First-principles data

Ca₂AlRhO₅ [Cmc2₁]; r²SCAN; stiffness matrix element C44: 62.6 GPa; stiffness matrix element C55: 51.5 GPa; stiffness matrix element C66: 70.2 GPa
InAl₃(BO₃)₄ [R32]; r²SCAN; stiffness matrix element C11: 469 GPa; stiffness matrix element C12: 178 GPa; stiffness matrix element C13: 94.0 GPa; stiffness matrix element C33: 291 GPa; stiffness matrix element C44: 77.3 GPa; stiffness matrix element C14: 19.2 GPa
Cu₂Ga₂Se₃S [C2]; r²SCAN; stiffness matrix element C11: 117 GPa; stiffness matrix element C12: 59.5 GPa; stiffness matrix element C13: 43.5 GPa; stiffness matrix element C22: 101 GPa; stiffness matrix element C23: 59.3 GPa; stiffness matrix element C33: 118 GPa
CaFe2F10 [Pc]; r2SCAN+U and HSE06; stiffness matrix element C11: 21.5 GPa; stiffness matrix element C12: 21.6 GPa; stiffness matrix element C13: 11.9 GPa; stiffness matrix element C22: 45.8 GPa; stiffness matrix element C23: 16.1 GPa; stiffness matrix element C33: 56.6 GPa
InGaVF₆ [P312]; r2SCAN+U and HSE06; stiffness matrix element C11: 78.1 GPa; stiffness matrix element C12: 47.1 GPa; stiffness matrix element C13: 26.4 GPa; stiffness matrix element C33: 40.7 GPa; stiffness matrix element C44: 10.0 GPa; stiffness matrix element C15: 3.3 GPa
NaGe₂N₃ [Cmc2₁]; r²SCAN; stiffness matrix element C11: 307 GPa; stiffness matrix element C12: 112 GPa; stiffness matrix element C13: 70.3 GPa; stiffness matrix element C22: 265 GPa; stiffness matrix element C23: 74.6 GPa; stiffness matrix element C33: 292 GPa
SeS (selenium monosulfide) [C2]; r2SCAN+rVV10 and r2SCAN; stiffness matrix element C44: 3.2 GPa; stiffness matrix element C55: 14.7 GPa; stiffness matrix element C66: 4.5 GPa; stiffness matrix element C15: 1.7 GPa; stiffness matrix element C25: -1.0 GPa; stiffness matrix element C35: -0.8 GPa
BaSrMgAs₂ [Cmc2₁]; r2SCAN+rVV10 and r2SCAN; stiffness matrix element C11: 91.6 GPa; stiffness matrix element C12: 30.0 GPa; stiffness matrix element C13: 24.5 GPa; stiffness matrix element C22: 74.6 GPa; stiffness matrix element C23: 29.0 GPa; stiffness matrix element C33: 51.3 GPa
C₃H₁₀Mn₂N₂Se₂ [Cmc2₁]; r2SCAN+rVV10 and HSE06; stiffness matrix element C44: 5.8 GPa; stiffness matrix element C55: 6.9 GPa; stiffness matrix element C66: 6.0 GPa
CuCo₄AlSe₈ [F4̄3m]; r²SCAN; stiffness matrix element C11: 151 GPa; stiffness matrix element C12: 71.3 GPa; stiffness matrix element C44: 58.7 GPa
AsP₅ [Cm]; r2SCAN+rVV10 and r2SCAN; stiffness matrix element C44: 53.3 GPa; stiffness matrix element C55: 12.7 GPa; stiffness matrix element C66: 14.0 GPa; stiffness matrix element C15: 3.4 GPa; stiffness matrix element C25: 2.3 GPa; stiffness matrix element C35: 5.7 GPa
Ca4EuO(BO3)3 [Cm]; r2SCAN and HSE06; stiffness matrix element C46: 3.8 GPa
melilite-type Ba₂ZnGe₂O₇; r²SCAN; stiffness matrix element C11: 131 GPa; stiffness matrix element C12: 66.8 GPa; stiffness matrix element C13: 58.1 GPa; stiffness matrix element C33: 127 GPa; stiffness matrix element C44: 35.3 GPa; stiffness matrix element C66: 41.7 GPa
Sr₂FeAl₃O₈ [P2₁]; r2SCAN+U and HSE06; stiffness matrix element C44: 47.6 GPa; stiffness matrix element C55: 54.1 GPa; stiffness matrix element C66: 36.7 GPa; stiffness matrix element C15: 6.5 GPa; stiffness matrix element C25: -2.6 GPa; stiffness matrix element C35: 0.7 GPa
LuTa₇O₁₉ [P6̄c2]; r²SCAN; stiffness matrix element C11: 293 GPa; stiffness matrix element C12: 238 GPa; stiffness matrix element C13: 98.0 GPa; stiffness matrix element C33: 376 GPa; stiffness matrix element C44: 75.0 GPa
defect chalcopyrite mercury gallium selenide; r2SCAN+rVV10 and r2SCAN; stiffness matrix element C16: 0.9 GPa
ZnBe₂Te₃ [Cc]; r²SCAN; stiffness matrix element C44: 31.8 GPa; stiffness matrix element C55: 31.4 GPa; stiffness matrix element C66: 38.3 GPa; stiffness matrix element C15: 9.5 GPa; stiffness matrix element C25: -9.2 GPa; stiffness matrix element C35: 0.5 GPa
CuSiAsS [R3m]; r²SCAN; stiffness matrix element C11: 155 GPa; stiffness matrix element C12: 58.2 GPa; stiffness matrix element C13: 41.8 GPa; stiffness matrix element C33: 170 GPa; stiffness matrix element C44: 39.0 GPa; stiffness matrix element C14: -12.3 GPa
CuFeV4O12 [C2]; r2SCAN+U and HSE06; stiffness matrix element C44: 27.2 GPa; stiffness matrix element C55: 32.2 GPa; stiffness matrix element C66: 37.0 GPa; stiffness matrix element C15: 0.6 GPa; stiffness matrix element C25: -3.8 GPa; stiffness matrix element C35: -4.2 GPa
SrGa₂Te₄ [I422]; r2SCAN+rVV10 and r2SCAN; stiffness matrix element C11: 42.9 GPa; stiffness matrix element C12: 21.6 GPa; stiffness matrix element C13: 16.6 GPa; stiffness matrix element C33: 75.4 GPa; stiffness matrix element C44: 20.7 GPa; stiffness matrix element C66: 19.5 GPa
Gd(NO₃)(OH)₂ [P2₁]; r2SCAN+rVV10 and HSE06; stiffness matrix element C44: 27.9 GPa; stiffness matrix element C55: 24.7 GPa; stiffness matrix element C66: 51.2 GPa; stiffness matrix element C15: -6.8 GPa; stiffness matrix element C25: 1.6 GPa; stiffness matrix element C35: -13.7 GPa
LaSiBO₅ [P3₁]; r²SCAN; stiffness matrix element C11: 225 GPa; stiffness matrix element C12: 78.8 GPa; stiffness matrix element C13: 123 GPa; stiffness matrix element C33: 275 GPa; stiffness matrix element C44: 70.1 GPa; stiffness matrix element C14: -3.9 GPa
BaMnSi₃O₉ [P6̄c2]; r2SCAN+U and HSE06; stiffness matrix element C11: 213 GPa; stiffness matrix element C12: 77.3 GPa; stiffness matrix element C13: 90.3 GPa; stiffness matrix element C33: 236 GPa; stiffness matrix element C44: 68.2 GPa
Ba₄O₃ [P4̄3m]; r2SCAN+rVV10 and r2SCAN; stiffness matrix element C11: 42.9 GPa; stiffness matrix element C12: 31.5 GPa; stiffness matrix element C44: 12.9 GPa